## monoclinic VSI (space group C2/m, no. 12)
r2SCAN+rVV10 fit to orders, Monte Carlo results
remark: from a model that lacks a coupling along its rows
magnetic ordering temperature from energy mapping: 227 K

## tetragonal CsNa2SbSe4 (space group I-42m, no. 121), (301) slab
r2SCAN+rVV10 results
remark: perhaps lowered by a distortion
surface energy per unit area: 0.3 J/m^2

## tetragonal CaLa3Mg5 (space group I41/amd, no. 141)
r2SCAN meta-GGA results
remark: the magnetic order is undecided
total magnetic moment per atom: 0.0 Bohr magnetons per atom

## orthorhombic ordered Cr2Se0.5S2.5 (space group Iba2, no. 45)
r2SCAN+rVV10 results
rigidity modulus: 50 GPa
Young's modulus of elasticity: 128 GPa

## orthorhombic zinc metavanadate (ZnV2O6) (space group Pbcn, no. 60)
r2SCAN+rVV10 results
crystal density: 4.90 g/cm³
energy above the convex hull of competing phases: -19 meV per atom
atomisation energy per atom: 5.56 eV per atom
lab value: ZnV2O6 (C2): density 4.35 g/cm³

## WCu (space group P-1)
r2SCAN meta-GGA results
crystal density: 14.81 g/cm³
energy above the convex hull of competing phases: 48 meV per atom
atomisation energy per atom: 5.88 eV per atom
Fermi-level density of states: 0.33 per eV per atom

## orthorhombic Sm6Fe2Ga (space group Immm, no. 71), (010) slab
r2SCAN meta-GGA results
E_vac − E_F: 2.7 eV

## trigonal Ni3Pd9B2 (space group P-3m1, no. 164)
r2SCAN meta-GGA results
total magnetic moment per atom: 0.0 Bohr magnetons per atom